Computed values

Ba2Cu3O4Cl2 (space group I4/mmm) / PBEsol (remark: doubtful: it includes the strain energy of another functional's geometry) / formation energy per atom -1.6 eV atom⁻¹
Ge2SbAuTe5 (space group P3m1), +2% biaxial strain in the (0001) plane, other dimensions held / r²SCAN+rVV10 / density of electronic states g(E) within roughly 0.2 eV on either side of the Fermi level 0.596 states/eV per atom
ordered Sn0.625Ge0.375 (space group No. 215) / GFN1-xTB (tight binding) / Hill shear modulus 20.99 GPa / E_Hill 56.70 GPa / elastic constant C11 82.91 GPa / elastic constant C12 53.48 GPa / elastic constant C44 26.63 GPa / ν_VRH 0.351
Al6PAs5 (space group Pm), -3% biaxial strain in the (001) plane / GFN1-xTB (tight binding) / strain energy 17.59 meV per atom / ⟨σ∥⟩ (tension positive) -4.537 GPa
ordered ZnS0.8Se0.2 (space group No. 160) / MACE-MPA-0 (machine-learned potential) / formation energy per atom -0.8 eV atom⁻¹
magnesium cadmium zinc telluride (Mg2CdZnTe4) (space group No. 6) / HSE06@PBE / calculated minimum direct band gap 2.096 eV
scandium indium aluminum nitride (Sc2InAlN4) (space group No. 12), +2.4% uniaxial strain along [100], other dimensions held / PET-OMat-S (machine-learned potential) (remark: without LO-TO splitting) / highest-frequency Γ mode without LO–TO splitting 617 cm⁻¹
ordered Sn0.2Si0.8C (space group No. 160) / PBE+D3 / hole conductivity effective mass (directional harmonic mean) 0.616 m₀
Ag6SnSb (space group Pmm2) / PBE / formation energy per atom 0.0 eV atom⁻¹
NiI2 (nickel iodide), 2D form / r²SCAN / maximum atom-resolved spin moment 1.453 μB
Zn3Ba2As2O2 (space group No. 139), -1.5% biaxial strain in the (100) plane / PBEsol+D3 / strain energy 3.536 meV per atom / ⟨σ∥⟩ (tension positive) -2.215 GPa
SO6I2 (space group No. 15) / PET-OMat-S+D3(BJ) (machine-learned potential) / volume per atom 17 Å³/atom
PtTeSe (space group P3m1) / optB88-vdW / formation energy per atom -0.3 eV atom⁻¹
lead tin titanium oxide (Pb2SnTiO6) (space group No. 123) / PBEsol+U / calculated minimum direct band gap 2.316 eV
TiVSi2 (space group Pmmm) / r²SCAN / lowest Γ-point phonon frequency excluding acoustic modes (imaginary reported as negative) 89.87 cm⁻¹
TaN (tantalum nitride) (space group No. 194), -4.5% biaxial strain in the (0001) plane, other dimensions held / optB88-vdW / density of electronic states g(E) within roughly 0.2 eV on either side of the Fermi level 0.193 states/eV per atom / mean magnitude of the group velocity on the Fermi surface 5.885 10⁵ m/s / strain energy 122.0 meV per atom / ⟨σ∥⟩ (tension positive) -45.00 GPa
intermetallic CuSn3 (space group No. 12), at 4 GPa / PET-OMat-S (machine-learned potential) (remark: doubtful: it relaxed to a cell whose proportions differ from the given one's by over 8%) / volume per atom 22 Å³/atom
lithium magnesium arsenide (LiMgAs) (space group No. 129) / PBEsol / Hill shear modulus 38.81 GPa / E_Hill 93.50 GPa / elastic constant C11 111.0 GPa / elastic constant C12 26.80 GPa / elastic constant C13 24.92 GPa / elastic constant C33 99.87 GPa
GaIn4N3As2 (space group No. 160) / PBE / density 6.023 g/cc / nearest-neighbor distance averaged over all atoms 2.257 Å / unit-cell edge length a 3.777 Å / cell length c 48.26 Å / d_avg (Ga site to first-shell neighbours) 1.946 Å
andalusite (Al2SiO5) / PBE / average electron effective mass 0.43 m₀
intermetallic Ti3WIrCu5 (space group No. 38), at 8 GPa / r²SCAN+rVV10 / density of electronic states g(E) within roughly 0.2 eV on either side of the Fermi level 0.607 states/eV per atom
TiGeSiO6 (space group P2), -1% uniaxial strain along [010] / PET-OMAD-S (machine-learned potential) / strain energy 0.276 meV per atom / tension-positive uniaxial stress -0.548 GPa
intermetallic NiAl5 (space group No. 12) / WC / density of electronic states g(E) within roughly 0.2 eV on either side of the Fermi level 0.383 states/eV per atom
titanium cadmium tin carbide (Ti4CdSnC2) (space group No. 187), +2.4% biaxial strain in the (0001) plane / LDA / density of electronic states g(E) within roughly 0.2 eV on either side of the Fermi level 0.442 states/eV per atom / strain energy 15.51 meV per atom / ⟨σ∥⟩ (tension positive) 7.753 GPa
platinum palladium nickel silicide (PtPdNiSi) (space group No. 26) / WC / density of electronic states g(E) within roughly 0.2 eV on either side of the Fermi level 0.554 states/eV per atom
NaHMn2O5 (space group Cm) / SCAN (remark: not the ground state) / total magnetic moment per atom 0.7 μB per atom
antiperovskite SnCa3O (space group No. 221) / PBE0 / calculated bandgap 0.8 eV
vanadium palladium germanide (VPdGe) (space group No. 129) / r²SCAN+rVV10 (remark: doubtful: it includes the strain energy of another functional's geometry) / formation energy per atom -0.3 eV atom⁻¹
RuZrSrBaO6 (space group No. 47) / MACE-MPA-0 (machine-learned potential) / Hill shear modulus 67.54 GPa / E_Hill 177.3 GPa / ν_VRH 0.313 / longitudinal wave speed cL in a polycrystal 6.402 km s⁻¹ / transverse sound velocity vt of the polycrystalline aggregate 3.342 km s⁻¹ / Debye temperature derived from elastic moduli 460.9 K
NaCl-type potassium bromide / PBE+D3(BJ) / calculated bandgap 4.5 eV [experimental value: band gap 7.5 eV]
TiS (titanium monosulfide) (space group No. 187), +1% uniaxial strain along [0001] / PET-OMAD-S (machine-learned potential) (remark: without LO-TO splitting) / highest-frequency Γ mode without LO–TO splitting 387 cm⁻¹
SrTiN2 (space group P4/nmm) / PBE / elastic constant C33 179.3 GPa / elastic constant C44 53.74 GPa / ν_VRH 0.315